Calculated properties

kesterite Cu2ZnSnSe4, point defect W_{Sn}, 1 out of 5; DFT (r2SCAN); lattice constant a 5.678 Å; lattice constant c 11.35 Å; mean distance from the doped site to its 4 nearest neighbours 2.440 Å; change in volume per atom -0.976 %
(100)-oriented Ga1 In5 Sb6 surface in C2, film 13.7 angstroms in thickness; MACE-MPA-0 (machine-learned potential); surface energy 0.40 J/m²
Al1 Cu1 Pt1, (110) thin film, t ≈ 8 Å, outermost Cu atoms replaced with Co; HISS; density of states within about 0.2 eV of the Fermi level 0.198 states/eV per atom; spin polarisation near the Fermi level 13.00 %; largest spin moment on one atom 2.292 μB
3R-ScCuO2, point defect Ti_{Sc}, 1 out of 13; HISS; computed gap between filled and empty levels 3.502 eV; net spin moment of the cell 1 μB; largest spin moment on one atom 0.795 μB
Cd5 Hg7 S10 Se2 in Pm; DFT (r2SCAN); density 6.398 g/cm³; mean distance to the nearest neighbour 2.565 Å; lattice constant a 7.286 Å; lattice constant b 4.219 Å; lattice constant c 20.78 Å; β of the conventional cell 96.67 °
As5 Ga4 In2 P1 in P3m1; optB86b-vdW (remark: doubtful: it includes the strain energy of another functional's geometry); formation energy -0.24 eV per atom
N1 Ni2 W3 in P4132, point defect C_{N}, 1 out of 4; DFT-PBEsol; substitution energy 1.03 eV
MgLa2Sn8 in Cmmm; HSE12s; density of states within about 0.4 eV of the Fermi level 0.449 states/eV per atom
Co1 Ni3 Pt1 Ru2 in Imm2; PET-OMat-S (machine-learned potential); volume 12.4 Å³ per atom
(001)-oriented Bi1 Sc3 Te2 surface in Immm, film 18.6 angstroms in thickness; optB86b-vdW (remark: doubtful: it includes the strain energy of another functional's geometry); surface energy 0.87 J/m²
(11-20)-oriented Au1 Cu1 Ga2 O4 surface in P-6m2, film 7.5 angstroms in thickness; DFT-PBEsol; ionization energy 4.60 eV
Br4 Mo1 O1 in I4, point defect Cl_{O}, 1 out of 5; DFT (r2SCAN); net spin moment of the cell 1 μB; largest spin moment on one atom 0.327 μB